Computed values

When rhombohedral LaYMg₂Ag₄ in No. 166 is calculated with r2SCAN, the resistivity rise at 300 K is 0.34 % per K, the resistivity at 77 K is 8.2 μΩ cm, the resistivity of 8nm wire along best of three axes at 300 K is 47 μΩ cm, the current weighted mean free path at 300 K is 3.7 nm, the Drude lifetime at 300 K is 6.2 fs and the electronic thermal conductivity by Wiedemann Franz at 300 K is 19 W/(m K).